Simulation summary

* rutile VO2 [P42/mnm, no. 136], rutile-type starting structure: DFT-PBE ρ_calc 4.612 g/cm^3, average distance from each atom to its closest neighbor 1.923 Å, lattice parameter along the a axis 4.586 Å, c-axis length 2.840 Å, minimum distance from V to any other atom 1.923 Å [measured: density = 4.65 g/cm³ (C4 (rutile type)), a = 4.554, c = 2.85 Å (VO2 (R), rutile)]
* 2H-CuGaO2: DFT (LDA) ρ_calc 6.507 g/cm^3, average distance from each atom to its closest neighbor 1.858 Å, lattice parameter along the a axis 2.935 Å, c-axis length 11.31 Å, avg. NN distance at the Ga site (6 neighbors) 1.971 Å [measured: CuGaO2 (R-3m): density = 6.034 g/cm³ (X-ray)]
* Au3AgSb [P2/m, no. 10]: DFT-PBEsol ρ_calc 13.49 g/cm^3, average distance from each atom to its closest neighbor 2.756 Å, lattice parameter along the a axis 5.762 Å, length of lattice vector b 4.734 Å, c-axis length 7.406 Å, conventional unit cell angle β 90.08 deg
* Cu4Zn4AsP3 [P-43m], -3% biaxial strain in the (001) plane: DFT-PBE ρ_calc 6.118 g/cm^3, average distance from each atom to its closest neighbor 2.448 Å, minimum first-shell distance around Cu 2.431 Å, longest Cu bond length in the first coordination shell 3.075 Å, ε_⊥ (normal to the (001) plane) 3.819 %
* Ti3Mo3Si5 [Cm, no. 8], at 3 gigapascals: DFT-PBEsol ρ_calc 5.731 g/cm^3, average distance from each atom to its closest neighbor 2.408 Å, minimum first-shell distance around Mo 2.322 Å, longest Mo bond length in the first coordination shell 2.746 Å, ΔV/V -10.15 %
* NbMo2CN2 [P3m1, no. 156]: DFT-PBE ρ_calc 8.527 g/cm^3, average distance from each atom to its closest neighbor 2.185 Å, lattice parameter along the a axis 2.923 Å, c-axis length 8.550 Å, avg. NN distance at the Mo site (6 neighbors) 2.182 Å
* Hf5TiN6 [P2/m]: DFT-PBEsol ρ_calc 12.85 g/cm^3, average distance from each atom to its closest neighbor 2.212 Å, lattice parameter along the a axis 5.453 Å, length of lattice vector b 3.151 Å, c-axis length 7.707 Å, conventional unit cell angle β 90.05 deg
* IrS2 [P63/mmc, no. 194]: PBE+D3(BJ) ρ_calc 8.121 g/cm^3, average distance from each atom to its closest neighbor 2.397 Å, lattice parameter along the a axis 3.352 Å, c-axis length 10.77 Å, minimum distance from Ir to any other atom 2.397 Å [measured: IrS2 (Pnma): density = 8.43 g/cm³ (300 K)]
* HfNbGeO6 [Imm2, no. 44]: DFT-PBE ρ_calc 7.716 g/cm^3, average distance from each atom to its closest neighbor 2.105 Å, lattice parameter along the a axis 3.557 Å, length of lattice vector b 5.034 Å, c-axis length 10.58 Å, avg. NN distance at the Ge site (8 neighbors) 2.184 Å
* Tl5AgSe3 [P-62m, no. 189]: DFT-PBE ρ_calc 7.684 g/cm^3, average distance from each atom to its closest neighbor 2.964 Å, lattice parameter along the a axis 8.839 Å, average Tl-site bond length (first coordination sphere) 3.309 Å
* Mg2Cd2HgTe5 [P3m1]: DFT-PBE ρ_calc 5.171 g/cm^3, average distance from each atom to its closest neighbor 2.845 Å, lattice parameter along the a axis 4.660 Å, c-axis length 37.97 Å, avg. NN distance at the Te site (4 neighbors) 2.852 Å
* CaAl2TiO6 [P4/mmm, no. 123]: DFT-PBEsol ρ_calc 4.145 g/cm^3, average distance from each atom to its closest neighbor 1.948 Å, lattice parameter along the a axis 3.621 Å, c-axis length 7.270 Å, avg. NN distance at the Ca site (12 neighbors) 2.675 Å
* MnCu7Bi4 [Amm2, no. 38]: DFT-PBE ρ_calc 10.06 g/cm^3, average distance from each atom to its closest neighbor 2.669 Å, lattice parameter along the a axis 4.116 Å, length of lattice vector b 8.183 Å, c-axis length 13.09 Å, avg. NN distance at the Bi site (9 neighbors) 2.924 Å
* RbSe4I [F-43m]: DFT-PBE ρ_calc 3.014 g/cm^3, average distance from each atom to its closest neighbor 3.057 Å, lattice parameter along the a axis 10.52 Å, average Se-site bond length (first coordination sphere) 2.808 Å
* Cd2MgS3 [P3m1, no. 156]: DFT-PBEsol ρ_calc 3.977 g/cm^3, average distance from each atom to its closest neighbor 2.484 Å, lattice parameter along the a axis 4.086 Å, c-axis length 9.974 Å, avg. NN distance at the Mg site (4 neighbors) 2.462 Å
* Y2O3 [Pbcn]: DFT-PBE ρ_calc 5.245 g/cm^3, average distance from each atom to its closest neighbor 2.242 Å, lattice parameter along the a axis 8.371 Å, length of lattice vector b 5.787 Å, c-axis length 5.903 Å, avg. NN distance at the Y site (6 neighbors) 2.307 Å [measured: Y2O3 (bcc, Ia-3): density = 5.03 g/cm³]
* TaMo3 [P2/m, no. 10]: DFT-PBEsol ρ_calc 12.28 g/cm^3, average distance from each atom to its closest neighbor 2.726 Å, lattice parameter along the a axis 2.761 Å, length of lattice vector b 4.455 Å, c-axis length 5.235 Å, conventional unit cell angle β 100.2 deg
* Mg5S3Se2 [R3m]: DFT-PBEsol ρ_calc 2.604 g/cm^3, average distance from each atom to its closest neighbor 2.471 Å, lattice parameter along the a axis 4.079 Å, c-axis length 49.87 Å, avg. NN distance at the Mg site (4 neighbors) 2.497 Å
* Cs4BiVCl12 [P-3m1, no. 164]: DFT-PBE ρ_calc 3.247 g/cm^3, average distance from each atom to its closest neighbor 2.742 Å, lattice parameter along the a axis 7.532 Å, c-axis length 12.67 Å, avg. NN distance at the V site (6 neighbors) 2.299 Å
* CaAl2HfO6 [I-42m, no. 121]: DFT-r2SCAN ρ_calc 6.311 g/cm^3, average distance from each atom to its closest neighbor 1.946 Å, lattice parameter along the a axis 5.132 Å, c-axis length 7.364 Å, avg. NN distance at the Ca site (12 neighbors) 2.611 Å
* MnFeCo [Fmm2, no. 42]: DFT-PBE ρ_calc 8.694 g/cm^3, average distance from each atom to its closest neighbor 2.452 Å, lattice parameter along the a axis 3.516 Å, length of lattice vector b 3.549 Å, c-axis length 10.39 Å, avg. NN distance at the Co site (12 neighbors) 2.476 Å
* NbP [P-6m2, no. 187]: DFT-PBEsol ρ_calc 6.608 g/cm^3, average distance from each atom to its closest neighbor 2.523 Å, lattice parameter along the a axis 3.291 Å, c-axis length 3.319 Å, minimum distance from Nb to any other atom 2.523 Å [measured: NbP (tetragonal, I41md): density = 6.5 g/cm³ (298 K)]
* Sr2ZrRuO6 [I4/m]: DFT-PBE ρ_calc 5.792 g/cm^3, average distance from each atom to its closest neighbor 2.138 Å, lattice parameter along the a axis 5.705 Å, c-axis length 8.166 Å, avg. NN distance at the Zr site (6 neighbors) 2.085 Å
* NbMnCoAl [F-43m, no. 216], (001) plane strained biaxially by -0.5%: DFT-PBEsol ρ_calc 7.654 g/cm^3, average distance from each atom to its closest neighbor 2.544 Å, minimum first-shell distance around Co 2.544 Å, longest Co bond length in the first coordination shell 2.544 Å, ε_⊥ (normal to the (001) plane) 0.382 %
* TaPtTe4 [P2/m]: PBE+D3(BJ) ρ_calc 9.435 g/cm^3, average distance from each atom to its closest neighbor 2.736 Å, lattice parameter along the a axis 5.820 Å, length of lattice vector b 3.843 Å, c-axis length 6.978 Å, conventional unit cell angle β 91.19 deg
* LuSBr [Pmmn, no. 59]: rev-vdW-DF2 ρ_calc 5.784 g/cm^3, average distance from each atom to its closest neighbor 2.683 Å, lattice parameter along the a axis 3.922 Å, length of lattice vector b 5.257 Å, c-axis length 7.990 Å, avg. NN distance at the Lu site (6 neighbors) 2.691 Å [measured: density = 5.67 g/cm³ (FeOCl type, X-ray density)]
* ordered SnS0.75Se0.25 [C2/m, no. 12]: DFT-r2SCAN ρ_calc 5.355 g/cm^3, average distance from each atom to its closest neighbor 2.908 Å, lattice parameter along the a axis 13.76 Å, length of lattice vector b 4.147 Å, c-axis length 7.173 Å, conventional unit cell angle β 99.92 deg
* Sn3C [P3m1, no. 156]: DFT-PBEsol ρ_calc 6.663 g/cm^3, average distance from each atom to its closest neighbor 2.349 Å, lattice parameter along the a axis 3.423 Å, c-axis length 9.040 Å, average Sn-site bond length (first coordination sphere) 2.726 Å
* RhCu2Al3 [Fmm2, no. 42]: DFT-PBEsol ρ_calc 6.225 g/cm^3, average distance from each atom to its closest neighbor 2.472 Å, lattice parameter along the a axis 4.700 Å, length of lattice vector b 9.246 Å, avg. NN distance at the Rh site (13 neighbors) 2.775 Å
* InScSbI [P-6m2, no. 187]: rev-vdW-DF2 ρ_calc 5.411 g/cm^3, average distance from each atom to its closest neighbor 2.931 Å, lattice parameter along the a axis 3.754 Å, c-axis length 20.54 Å, avg. NN distance at the Sb site (4 neighbors) 2.900 Å
* Pb3TiZr2O9 [Cmmm]: DFT-r2SCAN ρ_calc 8.005 g/cm^3, average distance from each atom to its closest neighbor 2.117 Å, lattice parameter along the a axis 5.801 Å, length of lattice vector b 17.49 Å, c-axis length 4.073 Å, avg. NN distance at the Ti site (6 neighbors) 1.977 Å
* NaAg4Bi2 [R-3m, no. 166]: DFT-PBEsol ρ_calc 9.121 g/cm^3, average distance from each atom to its closest neighbor 2.907 Å, lattice parameter along the a axis 4.718 Å, c-axis length 24.72 Å, avg. NN distance at the Bi site (10 neighbors) 3.094 Å